Relaxed structures from a DFT study of the etch step (*O)3SiH + H2O(g) → (*O)2SiH(OH) + *OH (H2O breaking the Si-O back bond) on α-cristobalite SiO2(101) with 4.9 Si-H per nm²

They can include metastable forms, forms that only their symmetry keeps from distorting, and reference structures, such as a clean host or a free molecule. Many lattices were held, and may come from another functional. Learned potentials proposed many of the starting structures, and made any amorphous part.

A slab (18 H, 57 O and 32 Si atoms), relaxed in r2SCAN+rVV10 with the first 40 atoms held:
107
Lattice="12.8567 0 0 -2.0524 12.6918 0 0 0 22.5" pbc="T T F"
H 7.08 2.814 6
H 3.353 5.987 6
H -0.375 9.16 6
H 8.755 12.333 6
H 1.73 0.184 6.474
H 10.859 3.357 6.474
H 7.132 6.53 6.474
H 3.405 9.703 6.474
O 5.86 1.102 7.332
O 2.133 4.275 7.332
O 11.262 7.448 7.332
O 7.535 10.621 7.332
Si 6.589 2.542 7.355
Si 2.862 5.715 7.355
Si -0.866 8.888 7.355
Si 8.264 12.061 7.355
Si 2.254 0.295 7.843
O 9.267 0.518 7.774
Si 11.383 3.467 7.843
O 5.539 3.691 7.774
Si 7.656 6.64 7.843
O 1.812 6.864 7.774
Si 3.929 9.813 7.843
O 10.941 10.037 7.774
O 0 2.816 7.898
O 9.129 5.989 7.898
O 5.402 9.162 7.898
O 1.675 12.335 7.898
Si 5.232 0.017 8.345
O 2.383 1.84 8.29
Si 1.505 3.19 8.345
O 11.512 5.013 8.29
Si 10.634 6.363 8.345
O 7.785 8.186 8.29
Si 6.907 9.536 8.345
O 4.058 11.358 8.29
O 7.806 2.577 8.414
O 4.078 5.75 8.414
O 0.351 8.923 8.414
O 9.481 12.096 8.414
Si 9.103 1.721 8.845
Si 5.376 4.892 8.846
Si 1.649 8.065 8.845
Si 10.779 11.238 8.844
O 10.41 2.671 8.868
O 6.681 5.846 8.866
O 2.954 9.02 8.867
O -0.773 12.192 8.867
O 5.264 0.643 9.835
O 1.539 3.811 9.838
O 10.672 6.99 9.835
O 6.95 10.162 9.835
O 8.894 1.137 10.336
O 5.167 4.3 10.329
O 1.441 7.472 10.33
O 10.569 10.643 10.328
Si 4.697 0.37 11.32
O 0.218 2.105 11.322
Si 0.974 3.535 11.324
O 9.371 5.258 11.301
Si 10.104 6.697 11.316
O 5.613 8.459 11.307
Si 6.378 9.88 11.316
O 1.89 11.632 11.322
O 3.664 1.538 11.734
O -0.068 4.701 11.729
O 9.054 7.855 11.729
O 5.347 11.055 11.72
Si 9.502 1.29 11.823
Si 5.779 4.458 11.819
Si 2.049 7.627 11.819
Si -1.682 10.792 11.819
O 10.965 0.615 11.905
O 7.248 3.796 11.877
O 3.515 6.956 11.899
O -0.214 10.127 11.898
O 5.931 6.014 12.238
O 2.197 9.181 12.245
Si 12.478 1.001 12.346
O 9.638 2.831 12.29
Si 5.025 7.351 12.335
Si 1.294 10.523 12.343
O -1.541 12.344 12.253
O 5.904 0.391 12.396
O 2.168 3.561 12.412
Si 8.744 4.188 12.354
O 11.302 6.738 12.403
O 7.573 9.897 12.405
Si 3.497 2.727 12.831
O 4.78 3.708 12.834
Si -0.236 5.891 12.822
O 1.059 6.861 12.838
Si 8.892 9.046 12.821
O 10.185 10.018 12.833
Si 5.159 12.231 12.819
O 8.514 0.516 12.851
H 12.516 1.516 13.722
H 8.8 4.763 13.701
H 5.068 7.873 13.709
H 1.33 11.037 13.72
H 3.326 2.183 14.18
H -0.413 5.346 14.171
H 8.718 8.504 14.171
H 4.988 11.685 14.168
H 8.066 1.779 14.369
O 7.486 2.425 14.792
H 7.922 2.646 15.62

A slab (18 H, 57 O and 32 Si atoms), relaxed in r2SCAN+rVV10 with the first 40 atoms held:
107
Lattice="12.8567 0 0 -2.0524 12.6918 0 0 0 22.5" pbc="T T F"
H 7.08 2.814 6
H 3.353 5.987 6
H -0.375 9.16 6
H 8.755 12.333 6
H 1.73 0.184 6.474
H 10.859 3.357 6.474
H 7.132 6.53 6.474
H 3.405 9.703 6.474
O 5.86 1.102 7.332
O 2.133 4.275 7.332
O 11.262 7.448 7.332
O 7.535 10.621 7.332
Si 6.589 2.542 7.355
Si 2.862 5.715 7.355
Si -0.866 8.888 7.355
Si 8.264 12.061 7.355
Si 2.254 0.295 7.843
O 9.267 0.518 7.774
Si 11.383 3.467 7.843
O 5.539 3.691 7.774
Si 7.656 6.64 7.843
O 1.812 6.864 7.774
Si 3.929 9.813 7.843
O 10.941 10.037 7.774
O 0 2.816 7.898
O 9.129 5.989 7.898
O 5.402 9.162 7.898
O 1.675 12.335 7.898
Si 5.232 0.017 8.345
O 2.383 1.84 8.29
Si 1.505 3.19 8.345
O 11.512 5.013 8.29
Si 10.634 6.363 8.345
O 7.785 8.186 8.29
Si 6.907 9.536 8.345
O 4.058 11.358 8.29
O 7.806 2.577 8.414
O 4.078 5.75 8.414
O 0.351 8.923 8.414
O 9.481 12.096 8.414
Si 9.105 1.719 8.842
Si 5.377 4.893 8.845
Si 1.648 8.062 8.843
Si 10.774 11.238 8.843
O 10.408 2.676 8.863
O 6.681 5.847 8.866
O 2.953 9.018 8.869
O -0.774 12.187 8.868
O 1.555 3.836 9.826
O 10.698 7.017 9.823
O 6.927 10.159 9.842
O 5.265 0.602 9.86
O 8.924 1.118 10.324
O 5.181 4.293 10.331
O 1.439 7.429 10.312
O 10.521 10.652 10.324
Si 4.651 0.304 11.325
O 0.323 2.081 11.305
Si 1.02 3.538 11.316
O 9.314 5.349 11.259
Si 10.122 6.744 11.301
O 5.674 8.396 11.307
Si 6.38 9.856 11.328
O 1.799 11.586 11.264
O 3.644 1.503 11.719
O -0.064 4.655 11.745
O 9.109 7.923 11.721
Si 9.591 1.343 11.773
Si 5.813 4.414 11.814
Si 2.044 7.584 11.801
O -0.273 10.035 11.824
Si -1.702 10.781 11.802
O 5.322 10.98 11.776
O 11.042 0.633 11.872
O 7.292 3.769 11.864
O 3.526 6.948 11.882
O 9.788 2.922 12.087
O 2.137 9.14 12.214
O -1.473 12.325 12.229
Si 12.556 0.99 12.321
Si 8.803 4.194 12.269
O 5.926 5.961 12.279
Si 5.039 7.314 12.332
Si 1.217 10.469 12.29
O 2.233 3.597 12.384
O 11.314 6.712 12.393
O 7.572 9.901 12.418
O 5.781 0.217 12.488
O 8.557 0.696 12.821
Si 3.516 2.698 12.812
O 4.85 3.613 12.831
Si -0.234 5.856 12.823
O 1.077 6.803 12.83
Si 8.898 9.078 12.838
O 10.168 10.08 12.868
Si 4.534 11.606 13.044
H 3.554 10.612 13.505
H 8.82 0.392 13.695
H 12.594 1.502 13.7
H 8.863 4.668 13.661
H 5.064 7.851 13.702
H 1.176 10.996 13.659
H 3.308 2.166 14.162
H -0.425 5.33 14.177
H 8.729 8.51 14.179
O 5.418 11.863 14.411
H 5.127 11.308 15.139

A slab (18 H, 57 O and 32 Si atoms), relaxed in r2SCAN+rVV10 with the first 40 atoms held:
107
Lattice="12.8567 0 0 -2.0524 12.6918 0 0 0 22.5" pbc="T T F"
H 7.08 2.814 6
H 3.353 5.987 6
H -0.375 9.16 6
H 8.755 12.333 6
H 1.73 0.184 6.474
H 10.859 3.357 6.474
H 7.132 6.53 6.474
H 3.405 9.703 6.474
O 5.86 1.102 7.332
O 2.133 4.275 7.332
O 11.262 7.448 7.332
O 7.535 10.621 7.332
Si 6.589 2.542 7.355
Si 2.862 5.715 7.355
Si -0.866 8.888 7.355
Si 8.264 12.061 7.355
Si 2.254 0.295 7.843
O 9.267 0.518 7.774
Si 11.383 3.467 7.843
O 5.539 3.691 7.774
Si 7.656 6.64 7.843
O 1.812 6.864 7.774
Si 3.929 9.813 7.843
O 10.941 10.037 7.774
O 0 2.816 7.898
O 9.129 5.989 7.898
O 5.402 9.162 7.898
O 1.675 12.335 7.898
Si 5.232 0.017 8.345
O 2.383 1.84 8.29
Si 1.505 3.19 8.345
O 11.512 5.013 8.29
Si 10.634 6.363 8.345
O 7.785 8.186 8.29
Si 6.907 9.536 8.345
O 4.058 11.358 8.29
O 7.806 2.577 8.414
O 4.078 5.75 8.414
O 0.351 8.923 8.414
O 9.481 12.096 8.414
Si 9.103 1.721 8.845
Si 5.377 4.892 8.846
Si 1.65 8.066 8.844
Si 10.779 11.238 8.844
O 10.41 2.671 8.867
O 6.681 5.848 8.866
O 2.955 9.02 8.867
O -0.773 12.192 8.867
O 5.263 0.644 9.835
O 1.539 3.811 9.838
O 10.674 6.994 9.833
O 6.948 10.16 9.836
O 8.894 1.135 10.336
O 5.168 4.301 10.33
O 1.44 7.471 10.328
O 10.569 10.644 10.329
Si 4.693 0.367 11.318
O 0.216 2.104 11.319
Si 0.972 3.535 11.323
O 9.365 5.26 11.29
Si 10.101 6.698 11.312
O 5.609 8.458 11.311
Si 6.378 9.878 11.318
O 1.887 11.628 11.312
O 3.657 1.531 11.733
O -0.07 4.7 11.728
O 9.053 7.856 11.727
O 5.349 11.056 11.72
Si 9.501 1.296 11.823
Si 5.777 4.456 11.822
Si 2.044 7.627 11.819
Si -1.685 10.792 11.82
O 10.961 0.615 11.911
O 7.247 3.798 11.884
O 3.51 6.956 11.901
O -0.216 10.128 11.899
O 5.924 6.012 12.245
O 2.194 9.181 12.244
Si 12.475 1.002 12.345
O 9.64 2.837 12.285
Si 5.02 7.35 12.339
Si 1.293 10.524 12.339
O -1.543 12.345 12.254
O 5.897 0.385 12.398
O 2.167 3.56 12.41
Si 8.746 4.194 12.352
O 11.297 6.734 12.402
O 7.572 9.896 12.408
Si 3.493 2.721 12.83
O 4.778 3.699 12.833
Si -0.241 5.89 12.821
O 1.052 6.864 12.837
Si 8.891 9.045 12.822
O 10.184 10.018 12.834
Si 5.157 12.232 12.818
O 8.506 0.526 12.851
H 12.519 1.521 13.72
H 8.81 4.781 13.693
H 5.061 7.875 13.712
H 1.337 11.042 13.714
H 3.318 2.178 14.178
H -0.417 5.347 14.171
H 8.717 8.504 14.172
H 4.991 11.687 14.168
H 8.048 1.797 14.343
O 7.525 2.484 14.775
H 7.943 2.611 15.632

A slab (18 H, 57 O and 32 Si atoms), relaxed in r2SCAN+rVV10 with the first 40 atoms held:
107
Lattice="12.8567 0 0 -2.0524 12.6918 0 0 0 22.5" pbc="T T F"
H 7.08 2.814 6
H 3.353 5.987 6
H -0.375 9.16 6
H 8.755 12.333 6
H 1.73 0.184 6.474
H 10.859 3.357 6.474
H 7.132 6.53 6.474
H 3.405 9.703 6.474
O 5.86 1.102 7.332
O 2.133 4.275 7.332
O 11.262 7.448 7.332
O 7.535 10.621 7.332
Si 6.589 2.542 7.355
Si 2.862 5.715 7.355
Si -0.866 8.888 7.355
Si 8.264 12.061 7.355
Si 2.254 0.295 7.843
O 9.267 0.518 7.774
Si 11.383 3.467 7.843
O 5.539 3.691 7.774
Si 7.656 6.64 7.843
O 1.812 6.864 7.774
Si 3.929 9.813 7.843
O 10.941 10.037 7.774
O 0 2.816 7.898
O 9.129 5.989 7.898
O 5.402 9.162 7.898
O 1.675 12.335 7.898
Si 5.232 0.017 8.345
O 2.383 1.84 8.29
Si 1.505 3.19 8.345
O 11.512 5.013 8.29
Si 10.634 6.363 8.345
O 7.785 8.186 8.29
Si 6.907 9.536 8.345
O 4.058 11.358 8.29
O 7.806 2.577 8.414
O 4.078 5.75 8.414
O 0.351 8.923 8.414
O 9.481 12.096 8.414
Si 9.104 1.72 8.845
Si 5.377 4.893 8.845
Si 1.65 8.065 8.845
Si 10.779 11.239 8.844
O 10.409 2.673 8.867
O 6.682 5.846 8.866
O 2.953 9.02 8.868
O -0.773 12.192 8.867
O 5.266 0.645 9.835
O 1.541 3.814 9.836
O 10.668 6.991 9.835
O 6.942 10.165 9.834
O 8.896 1.125 10.329
O 5.168 4.298 10.329
O 1.446 7.468 10.331
O 10.571 10.645 10.329
Si 4.694 0.372 11.318
O 0.214 2.119 11.327
Si 0.975 3.544 11.321
O 9.356 5.283 11.325
Si 10.1 6.718 11.32
O 5.62 8.451 11.302
Si 6.369 9.882 11.316
O 1.879 11.637 11.308
O 3.655 1.536 11.728
O -0.059 4.719 11.722
O 9.06 7.881 11.729
O 5.326 11.046 11.725
Si 9.5 1.28 11.82
Si 5.778 4.455 11.818
Si 2.063 7.634 11.815
Si -1.687 10.804 11.821
O 10.967 0.61 11.901
O 7.245 3.784 11.892
O 3.523 6.963 11.909
O -0.221 10.13 11.909
O 9.651 2.833 12.249
O 5.929 6.007 12.243
O 2.194 9.19 12.235
O -1.532 12.358 12.244
Si 12.474 1.007 12.346
Si 8.751 4.176 12.344
Si 1.29 10.53 12.331
O 5.89 0.386 12.405
O 2.174 3.576 12.405
O 11.306 6.754 12.399
Si 5.037 7.356 12.351
O 7.566 9.912 12.404
O 8.506 0.514 12.834
Si 3.492 2.725 12.825
O 4.792 3.686 12.836
Si -0.239 5.902 12.817
O 1.06 6.879 12.845
Si 8.885 9.069 12.826
O 10.178 10.043 12.839
Si 5.16 12.234 12.821
H 12.513 1.52 13.722
H 8.786 4.692 13.72
H 5.104 7.885 13.715
H 1.342 11.04 13.71
H 3.312 2.18 14.173
H -0.407 5.363 14.169
H 8.712 8.523 14.174
H 4.983 11.689 14.169
H 1.924 7.372 14.66
O 2.638 7.721 15.208
H 2.45 8.663 15.271

A slab (18 H, 57 O and 32 Si atoms), relaxed in r2SCAN+rVV10 with the first 40 atoms held:
107
Lattice="12.8567 0 0 -2.0524 12.6918 0 0 0 22.5" pbc="T T F"
H 7.08 2.814 6
H 3.353 5.987 6
H -0.375 9.16 6
H 8.755 12.333 6
H 1.73 0.184 6.474
H 10.859 3.357 6.474
H 7.132 6.53 6.474
H 3.405 9.703 6.474
O 5.86 1.102 7.332
O 2.133 4.275 7.332
O 11.262 7.448 7.332
O 7.535 10.621 7.332
Si 6.589 2.542 7.355
Si 2.862 5.715 7.355
Si -0.866 8.888 7.355
Si 8.264 12.061 7.355
Si 2.254 0.295 7.843
O 9.267 0.518 7.774
Si 11.383 3.467 7.843
O 5.539 3.691 7.774
Si 7.656 6.64 7.843
O 1.812 6.864 7.774
Si 3.929 9.813 7.843
O 10.941 10.037 7.774
O 0 2.816 7.898
O 9.129 5.989 7.898
O 5.402 9.162 7.898
O 1.675 12.335 7.898
Si 5.232 0.017 8.345
O 2.383 1.84 8.29
Si 1.505 3.19 8.345
O 11.512 5.013 8.29
Si 10.634 6.363 8.345
O 7.785 8.186 8.29
Si 6.907 9.536 8.345
O 4.058 11.358 8.29
O 7.806 2.577 8.414
O 4.078 5.75 8.414
O 0.351 8.923 8.414
O 9.481 12.096 8.414
Si 9.104 1.72 8.847
Si 5.376 4.893 8.844
Si 1.649 8.065 8.845
Si 10.779 11.238 8.845
O 10.41 2.671 8.867
O 6.681 5.845 8.867
O 2.955 9.019 8.867
O -0.773 12.192 8.867
O 5.269 0.642 9.837
O 1.539 3.815 9.836
O 10.677 7 9.831
O 6.946 10.157 9.837
O 8.9 1.135 10.338
O 5.155 4.301 10.329
O 1.44 7.47 10.33
O 10.572 10.643 10.33
Si 4.707 0.354 11.319
O 0.262 2.098 11.345
Si 0.996 3.538 11.329
O 9.398 5.251 11.285
Si 10.116 6.696 11.313
O 5.631 8.437 11.315
Si 6.385 9.866 11.32
O 1.916 11.61 11.317
O 3.656 1.506 11.738
O -0.053 4.689 11.75
O 9.058 7.843 11.735
O 5.343 11.033 11.727
Si 9.513 1.288 11.825
O 7.272 3.805 11.837
Si 5.796 4.447 11.806
Si 2.051 7.618 11.819
Si -1.675 10.784 11.82
O 10.981 0.622 11.896
O 3.518 6.948 11.888
O -0.203 10.123 11.889
O 9.646 2.828 12.289
Si 8.764 4.192 12.347
O 5.915 5.991 12.263
Si 5.022 7.34 12.343
O 2.204 9.169 12.251
Si 1.302 10.512 12.342
O -1.532 12.334 12.261
O 5.917 0.393 12.398
Si 12.491 0.995 12.355
O 2.221 3.587 12.387
O 11.317 6.738 12.395
O 7.585 9.894 12.402
O 8.522 0.504 12.844
Si 3.511 2.708 12.821
O 4.852 3.623 12.836
Si -0.23 5.888 12.833
O 1.068 6.854 12.843
Si 8.899 9.037 12.825
O 10.198 10.004 12.832
Si 5.172 12.218 12.818
H 12.521 1.507 13.732
H 8.803 4.778 13.687
H 5.054 7.869 13.714
H 1.337 11.034 13.715
H 6.474 2.602 14.121
H 3.327 2.18 14.175
H -0.417 5.355 14.184
H 8.719 8.503 14.176
H 4.991 11.69 14.172
H 7.801 1.888 14.342
O 7.266 2.619 14.671

A slab (18 H, 57 O and 32 Si atoms), relaxed in r2SCAN+rVV10 with the first 40 atoms held:
107
Lattice="12.8567 0 0 -2.0524 12.6918 0 0 0 22.5" pbc="T T F"
H 7.08 2.814 6
H 3.353 5.987 6
H -0.375 9.16 6
H 8.755 12.333 6
H 1.73 0.184 6.474
H 10.859 3.357 6.474
H 7.132 6.53 6.474
H 3.405 9.703 6.474
O 5.86 1.102 7.332
O 2.133 4.275 7.332
O 11.262 7.448 7.332
O 7.535 10.621 7.332
Si 6.589 2.542 7.355
Si 2.862 5.715 7.355
Si -0.866 8.888 7.355
Si 8.264 12.061 7.355
Si 2.254 0.295 7.843
O 9.267 0.518 7.774
Si 11.383 3.467 7.843
O 5.539 3.691 7.774
Si 7.656 6.64 7.843
O 1.812 6.864 7.774
Si 3.929 9.813 7.843
O 10.941 10.037 7.774
O 0 2.816 7.898
O 9.129 5.989 7.898
O 5.402 9.162 7.898
O 1.675 12.335 7.898
Si 5.232 0.017 8.345
O 2.383 1.84 8.29
Si 1.505 3.19 8.345
O 11.512 5.013 8.29
Si 10.634 6.363 8.345
O 7.785 8.186 8.29
Si 6.907 9.536 8.345
O 4.058 11.358 8.29
O 7.806 2.577 8.414
O 4.078 5.75 8.414
O 0.351 8.923 8.414
O 9.481 12.096 8.414
Si 5.378 4.892 8.847
Si 1.649 8.066 8.846
Si 10.781 11.24 8.843
Si 9.102 1.716 8.852
O 10.407 2.672 8.864
O 6.681 5.846 8.866
O 2.956 9.025 8.876
O -0.77 12.192 8.866
O 5.26 0.641 9.834
O 1.536 3.821 9.833
O 10.664 6.993 9.834
O 6.924 10.155 9.837
O 8.888 1.118 10.332
O 5.174 4.294 10.331
O 1.447 7.479 10.333
O 10.593 10.65 10.33
Si 4.731 0.432 11.342
O 0.155 2.134 11.287
Si 0.936 3.548 11.305
O 9.286 5.342 11.329
Si 10.085 6.747 11.32
O 5.779 8.26 11.251
Si 6.369 9.772 11.303
H 4.291 10.602 11.397
O 2.123 11.602 11.455
O 3.534 1.474 11.667
O -0.088 4.731 11.7
O 9.072 7.939 11.717
Si 9.484 1.305 11.824
Si 5.76 4.372 11.836
Si 2.06 7.615 11.823
Si -1.653 10.844 11.815
O 5.164 10.762 11.778
O 10.938 0.602 11.918
O 7.242 3.731 11.909
O 3.534 6.957 11.877
O -0.157 10.226 11.881
O 9.692 2.88 12.168
O -1.534 12.4 12.231
Si 12.443 1.03 12.332
Si 8.747 4.184 12.327
Si 5.058 7.282 12.331
O 2.214 9.166 12.266
O 5.919 0.718 12.373
O 2.125 3.552 12.403
O 5.885 5.897 12.357
O 11.291 6.76 12.399
O 7.551 9.945 12.389
Si 1.348 10.532 12.404
Si 3.419 2.653 12.789
O 4.753 3.567 12.802
Si -0.251 5.903 12.812
O 1.062 6.855 12.835
Si 8.895 9.127 12.814
O 10.207 10.079 12.83
O 8.503 0.619 12.888
Si 7.023 0.539 13.554
H 12.501 1.563 13.7
H 8.786 4.666 13.715
H 5.087 7.903 13.664
H 1.336 10.998 13.795
H 4.942 11.066 13.812
H 3.244 2.09 14.131
H -0.431 5.349 14.155
H 8.719 8.586 14.164
O 4.771 11.841 14.363
H 6.849 1.63 14.517

A slab (18 H, 57 O and 32 Si atoms), relaxed in r2SCAN+rVV10 with the first 40 atoms held:
107
Lattice="12.8567 0 0 -2.0524 12.6918 0 0 0 22.5" pbc="T T F"
H 7.08 2.814 6
H 3.353 5.987 6
H -0.375 9.16 6
H 8.755 12.333 6
H 1.73 0.184 6.474
H 10.859 3.357 6.474
H 7.132 6.53 6.474
H 3.405 9.703 6.474
O 5.86 1.102 7.332
O 2.133 4.275 7.332
O 11.262 7.448 7.332
O 7.535 10.621 7.332
Si 6.589 2.542 7.355
Si 2.862 5.715 7.355
Si -0.866 8.888 7.355
Si 8.264 12.061 7.355
Si 2.254 0.294 7.843
O 9.266 0.518 7.774
Si 11.383 3.467 7.843
O 5.539 3.691 7.774
Si 7.656 6.64 7.843
O 1.812 6.864 7.774
Si 3.929 9.813 7.843
O 10.942 10.037 7.774
O 0 2.816 7.898
O 9.129 5.989 7.898
O 5.402 9.162 7.898
O 1.675 12.335 7.898
Si 5.232 0.017 8.345
O 2.383 1.84 8.29
Si 1.505 3.19 8.345
O 11.512 5.013 8.29
Si 10.634 6.363 8.345
O 7.785 8.186 8.29
Si 6.907 9.536 8.345
O 4.058 11.358 8.29
O 7.806 2.577 8.414
O 4.078 5.75 8.414
O 0.351 8.923 8.414
O 9.48 12.096 8.414
Si 9.102 1.717 8.849
Si 5.378 4.893 8.846
Si 1.651 8.068 8.844
Si 10.78 11.24 8.844
O 10.408 2.672 8.866
O 6.683 5.845 8.867
O 2.956 9.018 8.867
O -0.772 12.193 8.868
O 5.259 0.644 9.835
O 1.532 3.82 9.834
O 10.667 6.996 9.833
O 6.944 10.161 9.833
O 8.892 1.129 10.338
O 5.176 4.303 10.335
O 1.442 7.485 10.334
O 10.584 10.652 10.333
Si 4.671 0.43 11.317
O 0.132 2.154 11.298
Si 0.918 3.566 11.302
O 9.247 5.38 11.328
Si 10.071 6.773 11.314
O 5.766 8.301 11.271
Si 6.343 9.824 11.289
O 1.963 11.655 11.428
O 3.527 1.542 11.617
O 5.148 10.863 11.592
O -0.107 4.753 11.682
O 9.07 7.978 11.695
Si 9.481 1.346 11.824
Si 5.746 4.404 11.843
Si 2.045 7.642 11.825
Si -1.684 10.849 11.826
O 7.224 3.749 11.944
O 3.519 6.983 11.894
O -0.211 10.196 11.936
O 10.919 0.627 11.97
O 9.688 2.922 12.152
O -1.548 12.411 12.223
Si 12.44 1.044 12.345
Si 8.733 4.218 12.329
Si 5.044 7.319 12.334
O 2.178 9.187 12.275
O 5.828 0.681 12.41
O 2.1 3.579 12.412
O 5.874 5.93 12.353
O 11.267 6.77 12.406
O 7.513 9.953 12.413
Si 1.304 10.544 12.404
H 4.857 10.913 12.518
Si 3.404 2.683 12.769
O 4.733 3.605 12.812
Si -0.265 5.919 12.802
O 1.044 6.87 12.832
Si 8.863 9.141 12.809
O 10.152 10.122 12.846
O 8.47 0.703 12.901
Si 6.983 0.59 13.518
H 12.523 1.57 13.716
H 8.793 4.692 13.72
H 5.074 7.921 13.677
H 1.327 11.019 13.794
H 3.236 2.086 14.099
H -0.442 5.352 14.142
H 8.701 8.572 14.152
O 4.743 11.784 14.18
H 6.797 1.64 14.527
H 5.425 11.477 14.784
